A surface Cu atom (bonded to 9 Cu, and to In of the adsorbate; level with the adsorbate-free surface's top heavy atom; one of 3 alike) beside reacted (3-dimethylaminopropyl)dimethylindium (split into C6H15InN (on Cu) and CH3 (on Cu)) on pristine Cu(111) (adsorbed at an areal density of 1.14/nm²) was studied in r2SCAN on r2SCAN+rVV10 geometries (remark: other products may be lower), where its net Bader charge of the copper atom in the ground state equals -0.07 e, its Bader atomic charge q(Cu) in the core-hole final state, hole charge counted equals 0.43 e and its max–min spread in initial-state Cu 2p3/2 chemical shifts among like atoms equals 0.25 eV.